At the HSE06 level, the (10-11) facet of Pd$_2$NiSn$_4$ (space group No. 166) (14.4 Å thick film) (remark: doubtful: it includes the strain energy of another functional's geometry) shows a surface energy per unit area of 0.8 J m-2. At the HSEsol level, the (11-20) surface of W2MoCrN4 (space group P-6m2) (5.6 Å film) (remark: doubtful: it includes the strain energy of another functional's geometry) shows a surface energy per unit area of 2.5 J m-2. At the PBEsol level, the (110) facet of thortveitite-type Sc$_2$Ge$_2$O$_7$ (10.3 Å thick film) shows a surface energy per unit area of 0.9 J m-2. At the r2SCAN level, the (110) surface of vacancy-ordered double perovskite Rb2PdBr6 (space group Fm-3m) (14.6 Å film) shows a surface energy per unit area of 0.1 J m-2. At the HISS level, the (010) facet of TaWMo$_2$ (space group No. 44) (9.0 Å thick film) (remark: doubtful: it includes the strain energy of another functional's geometry) shows a surface energy per unit area of 3.6 J m-2. At the PET-OMat-S (machine-learned potential) level, the (110) surface of La2AsSb (space group P4/mmm) (9.4 Å film) shows a surface energy per unit area of 0.5 J m-2. At the rev-vdW-DF2 level, the (11-20) facet of VWTaC$_3$ (space group No. 156) (4.6 Å thick film) (remark: doubtful: it includes the strain energy of another functional's geometry) shows a surface energy per unit area of 3.4 J m-2. At the HSE06 level, the (0001) facet of AsTe$_2$ (space group No. 164) (10.9 Å thick film) (remark: doubtful: it includes the strain energy of another functional's geometry) shows a surface energy per unit area of 0.2 J m-2. According to PET-OMat-S (machine-learned potential), the (11-20) facet of Ti$_2$RhNiSb$_2$ (space group No. 160) (4.2 Å thick film) has a surface energy per unit area of 1.3 J m-2. At the HISS level, the (11-20) facet of CaYSeS (space group No. 160) (4.0 Å thick film) (remark: doubtful: it includes the strain energy of another functional's geometry) shows a surface energy per unit area of 0.9 J m-2. According to r2SCAN, the (10-10) facet of La$_6$ZnBi$_2$ (space group No. 189) (15.0 Å thick film) has a surface energy per unit area of 0.8 J m-2. At the rev-vdW-DF2 level, the (11-20) facet of BaSrPdGa (space group No. 160) (8.9 Å thick film) (remark: doubtful: it includes the strain energy of another functional's geometry) shows a surface energy per unit area of 0.6 J m-2. According to LDA, the (010) surface of Pd6ZnIn5 (space group C2/m) (20.5 Å film) (remark: doubtful: it includes the strain energy of another functional's geometry) has a surface energy per unit area of 1.1 J m-2. At the MACE-MPA-0 (machine-learned potential) level, the (10-10) facet of Cs$_2$LaAgI$_6$ (space group No. 164) (7.2 Å thick film) shows a surface energy per unit area of 0.0 J m-2. At the MACE-MPA-0 (machine-learned potential) level, the (110) surface of WRu2Si (space group P4/mmm) (8.1 Å film) shows a surface energy per unit area of 2.4 J m-2. At the PBEsol+SOC level, the (110) facet of FeCoPt (space group No. 107) (3.8 Å thick film) shows a surface energy per unit area of 2.4 J m-2. At the LDA level, the (110) facet of BaGeAs$_2$ (space group No. 122) (10.5 Å thick film) (remark: doubtful: it includes the strain energy of another functional's geometry) shows a surface energy per unit area of 0.5 J m-2. According to r2SCAN, the (100) facet of Ca$_3$Cu$_2$Al$_7$ (space group No. 12) (9.0 Å thick film) has a surface energy per unit area of 1.1 J m-2. According to WC, the (001) surface of Sr2SiF8 (space group C2/m) (13.1 Å film) (remark: doubtful: it includes the strain energy of another functional's geometry) has a surface energy per unit area of 0.6 J m-2. At the r2SCAN level, the (100) facet of Au$_2$Zn$_3$ (space group No. 43) (4.6 Å thick film) shows a surface energy per unit area of 0.7 J m-2. At the HSE06 level, the (100) facet of RuPt$_4$Pd$_3$ (space group No. 139) (5.8 Å thick film) (remark: doubtful: it includes the strain energy of another functional's geometry) shows a surface energy per unit area of 2.0 J m-2. According to r2SCAN, the (11-20) facet of FrYO$_2$ (space group No. 194) (7.1 Å thick film) has a surface energy per unit area of 0.6 J m-2. According to SCAN+rVV10, the (101) facet of Ti$_2$Ge (space group No. 140) (15.6 Å thick film) (remark: doubtful: it includes the strain energy of another functional's geometry) has a surface energy per unit area of 2.2 J m-2. At the HSE12s level, the (100) facet of α-VIr (space group No. 65) (5.8 Å thick film) (remark: doubtful: it includes the strain energy of another functional's geometry) shows a surface energy per unit area of 3.5 J m-2. At the r2SCAN level, the (10-10) surface of Pd6Cu2Ge (space group P-62m) (12.5 Å film) shows a surface energy per unit area of 1.5 J m-2. According to vdW-DF3-opt1, the (001) facet of V$_2$RhPd$_2$ (space group No. 139) (9.4 Å thick film) has a surface energy per unit area of 1.6 J m-2. At the TM level, the (11-20) facet of Hf$_3$NbC$_2$Si$_2$ (space group No. 156) (4.8 Å thick film) (remark: doubtful: it includes the strain energy of another functional's geometry) shows a surface energy per unit area of 2.7 J m-2. At the PET-MAD-S 1.6 (machine-learned potential) level, the (11-20) facet of CdZn$_2$S$_2$Se (space group No. 160) (3.9 Å thick film) shows a surface energy per unit area of 0.3 J m-2. At the r2SCAN level, the (100) facet of TiRu$_4$Ge$_3$ (space group No. 139) (4.2 Å thick film) shows a surface energy per unit area of 1.7 J m-2. According to r2SCAN, the (11-20) facet of Hf$_6$InN (space group No. 148) (12.6 Å thick film) has a surface energy per unit area of 2.1 J m-2. According to HSE12, the (010) facet of Ba$_3$Ag$_2$Sn$_2$ (space group No. 12) (12.4 Å thick film) (remark: doubtful: it includes the strain energy of another functional's geometry) has a surface energy per unit area of 0.6 J m-2. At the r2SCAN level, the (010) facet of BaPdO$_3$ (space group No. 12) (8.4 Å thick film) shows a surface energy per unit area of 0.8 J m-2.